Simulation summary

With PBEsol+SOC, we obtain for TaO (space group R-3m) (at 8 GPa) a calculated E$_{gap}$ of 0.00 eV.
Calculations on Al$_{2}$In$_{3}$P$_{3}$Sb$_{2}$ (space group R3m) (shear strain of +2.25% between the [11$\bar{2}$0] and [0001] directions) with PBEsol yield an E(ε) − E(0) of 1.050 meV per atom and a shearing stress of 0.562 GPa.
Calculations on FeB-type HfSi (space group Pnma) with PBEsol yield an electron-phonon coupling strength λ of 0.141 and an electron mean free path at 300 K of 17.95 nm.
With WC, we obtain for intermetallic MoNi$_{4}$ (space group R$\bar{3}$m) (remark: doubtful) an average DOS within approximately ±0.2 eV of the Fermi level of 1.619 states/eV per atom.